DFT results

Task: estimate the PBEsol on r2SCAN geometries result for an N vacancy (4.4 Å into the electrode from the electrode's outer plane; nearest its centre are Ta at 1.8 Å, Ta at 1.9 Å and Ta at 2.1 Å) in a stack of amorphous Al2O3 between TaN(001) electrodes with 4.8 more O per nm² (remark: atoms' shifts narrowly missed their lab check; one small model of the interface; the stack has a lower, rebuilt form).
Answer: defect-induced N 1s BE shift without final-state effects (one atom 3.0 Å from the defect center, higher signed value of the 2 site types there) 0.06 eV, defect-induced N 1s BE shift without final-state effects (one atom 3.1 Å from the defect center, 3rd highest signed value of the 3 site types there) -0.18 eV, defect-induced N 1s XPS binding energy shift in the initial-state approximation for an atom located 3.1 Å from the center of the defect, ranked 2nd of the 3 types there in descending order of value 0.00 eV, change in N 1s binding energy on introducing the defect (initial-state model, single-atom value, highest among 3 kinds of site 3.1 Å from the defect centre) 0.21 eV, initial-state ΔBE(N 1s) due to the defect (avg. of 2 atoms, lower ΔBE of 2 site types 3.2 Å from defect center) -0.31 eV and defect-induced N 1s BE shift without final-state effects (one atom 3.2 Å from the defect center, higher signed value of the 2 site types there) -0.24 eV

Task: estimate the PBEsol on HSE06 geometries result for an N vacancy (charge 0; spin moment 1 μB; 5.1 Å into the amorphous Si3N4 from the interface at the Ga face (0001) of GaN; nearest its centre are Si at 1.4 Å, Si at 2.0 Å and N at 2.7 Å) in a stack of Si$_3$N$_4$/GaN (polar faces) (remark: atoms' shifts narrowly missed their lab check; one small model of the interface; includes a wider rearrangement of the stack; atoms move off their sites; a lower structure may be missing).
Answer: defect-induced N 1s BE shift without final-state effects (one atom 3.2 Å from the defect center, higher signed value of the 2 site types there) -0.18 eV, initial-state Si 2p BE shift due to the defect for the atom with the lower of 2 distinct values 3.4 Å from its center -0.57 eV and defect-induced Si 2p BE shift without final-state effects (one atom 3.4 Å from the defect center, higher signed value of the 2 site types there) 0.08 eV

Task: estimate the PBEsol on r2SCAN geometries result for interstitial O (2.3 Å into the electrode from the electrode's outer plane; nearest its centre are O at 0.0 Å, Ti at 2.1 Å and Ti at 2.1 Å) in a stack of a-ZrO$_2$ between two TiN(001) contacts (5.2 extra O/nm²) (remark: atoms' shifts narrowly missed their lab check; one small model of the interface; includes a wider rearrangement of the stack; atoms move off their sites).
Answer: initial-state ΔBE(N 1s) due to the defect (avg. of 2 atoms, lower ΔBE of 2 site types 3.0 Å from defect center) -0.06 eV and mean defect-induced chemical shift of the nitrogen 1s binding energy (initial state, 3 atoms, higher-valued of 2 environments at 3.0 Å from the defect centre) 0.01 eV

Task: estimate the PBEsol on HSE06 geometries result for a Si dangling bond (backed by three N) (charge +1; 4.9 Å into the amorphous Si3N4 from the interface at the N face (000-1) of Al0.25Ga0.75N; nearest its centre are Si at 0.0 Å, N at 1.6 Å and N at 1.6 Å) in a stack of Si$_3$N$_4$/Al$_{0.25}$Ga$_{0.75}$N (polar faces) (remark: atoms' shifts narrowly missed their lab check; one small model of the interface).
Answer: defect-induced N 1s BE shift in the initial-state approximation (one atom, 2.7 Å from the defect center) 0.76 eV, defect-induced Si 2p BE shift in the initial-state approximation (one atom, 2.8 Å from the defect center) 0.55 eV, initial-state Si 2p BE shift due to the defect for the atom with the lower of 2 distinct values 2.9 Å from its center 0.66 eV, defect-induced Si 2p BE shift without final-state effects (one atom 2.9 Å from the defect center, higher signed value of the 2 site types there) 0.74 eV, defect-induced N 1s BE shift in the initial-state approximation (one atom, 3.0 Å from the defect center) 0.57 eV and defect-induced N 1s BE shift in the initial-state approximation (one atom, 3.1 Å from the defect center) 0.57 eV